Calculated properties

Tc4Fe3Ga2 in P-1 | r2SCAN meta-GGA | shear modulus 83 GPa | Young's modulus 220 GPa
Ni5ZrO4(BO3)2 in Pmc21 | r2SCAN+U | shear modulus 70 GPa | Young's modulus 185 GPa
Fe3Ir in Fm-3m | r2SCAN meta-GGA | shear modulus 95 GPa | Young's modulus 249 GPa
LiInCr4S8 in F-43m | r2SCAN meta-GGA | shear modulus 35 GPa | Young's modulus 92 GPa
NaPrMo2O8 in I-4 | r2SCAN meta-GGA | shear modulus 35 GPa | Young's modulus 92 GPa
Mg2Cu3Zn in P-3m1 | r2SCAN+rVV10 | shear modulus 39 GPa | Young's modulus 104 GPa
Dy2FeN3 in Immm | DFT (PBEsol) | shear modulus 126 GPa | Young's modulus 312 GPa
Rb16Fe15PdF48 in Fmmm | r2SCAN+U | shear modulus 32 GPa | Young's modulus 83 GPa
barium cadmium niobate in P-3m1 | r2SCAN meta-GGA | shear modulus 71 GPa | Young's modulus 182 GPa
SrGaAlSe4 in P4/nbm | r2SCAN meta-GGA | shear modulus 21 GPa | Young's modulus 52 GPa
Ge5Se7 in C2/m | r2SCAN+rVV10 | shear modulus 18 GPa | Young's modulus 44 GPa
Ho6FeBi2 in P-62m | r2SCAN+rVV10 | shear modulus 37 GPa | Young's modulus 93 GPa
Ba2OTe in P4/nmm | r2SCAN+rVV10 | shear modulus 18 GPa | Young's modulus 47 GPa
Ti4AlGe7 in I-4m2 | r2SCAN+rVV10 | shear modulus 91 GPa | Young's modulus 219 GPa
CoZn4 in I4/m | r2SCAN+rVV10 | shear modulus 55 GPa | Young's modulus 145 GPa
YIrGe in Pnma | r2SCAN meta-GGA | shear modulus 72 GPa | Young's modulus 185 GPa
ZrNiGe in Pnma | r2SCAN meta-GGA | shear modulus 90 GPa | Young's modulus 228 GPa
La4Pt3Si in Pmm2 | r2SCAN+rVV10 | shear modulus 21 GPa | Young's modulus 59 GPa
Sr2BiVO6 in Cmc2_1 | r2SCAN meta-GGA | shear modulus 26 GPa | Young's modulus 68 GPa
ThRh3Zn2 in P-3m1 | r2SCAN meta-GGA | shear modulus 32 GPa | Young's modulus 90 GPa
B2 ScRu | r2SCAN meta-GGA | shear modulus 57 GPa | Young's modulus 153 GPa [observed: Young's modulus 155 GPa (B2)]
BaAu3Ga2 in Cmcm | r2SCAN meta-GGA | shear modulus 21 GPa | Young's modulus 58 GPa
CaAuSb in F-43m | r2SCAN meta-GGA | shear modulus 31 GPa | Young's modulus 80 GPa
Zr3TlC2 in P6_3/mmc | r2SCAN meta-GGA | shear modulus 97 GPa | Young's modulus 238 GPa
Mg3Ag6Ga in P4mm | r2SCAN meta-GGA | shear modulus 22 GPa | Young's modulus 60 GPa
Y2SeS in R3m | DFT (PBEsol) | shear modulus 55 GPa | Young's modulus 137 GPa
BaPbI4 in C2/m | r2SCAN+rVV10 | shear modulus 6 GPa | Young's modulus 15 GPa
Lu24Cu7CoO48 in P-1 | r2SCAN+U | shear modulus 76 GPa | Young's modulus 197 GPa
Ti4VGe3 in P-31m | DFT (PBEsol) | shear modulus 82 GPa | Young's modulus 209 GPa
C14 TbOs2 | r2SCAN meta-GGA | shear modulus 48 GPa | Young's modulus 135 GPa
Mn2CrSbO6 in R3 | r2SCAN+U | shear modulus 60 GPa | Young's modulus 160 GPa
Sc3IrAl3Si2 in P-62m | r2SCAN meta-GGA | shear modulus 89 GPa | Young's modulus 214 GPa